Calculated properties

compound & symmetry & functional & result \\
\hline
tetragonal Ca-Cu-Zn compound CaCu2Zn4 & I4/mmm, no. 139 & r²SCAN & product of resistivity and electron mean free path along the least favourable axis 13.0 ×10⁻¹⁶ Ω m² \\
monoclinic Co2PdSe4 (cobalt palladium selenide) & C2/m, no. 12 & r²SCAN & interband ε2 at 3 eV 10; interband ε2 at 5 eV 6.0 \\
orthorhombic BaCaAuSi3 (barium calcium gold silicide) & Fmmm, no. 69 & r²SCAN & incompressibility 69 GPa \\
orthorhombic TlBa2FeO5 (thallium barium iron oxide) & Cmc21, no. 36 & r2SCAN+U & E_f -2.06 eV atom⁻¹ \\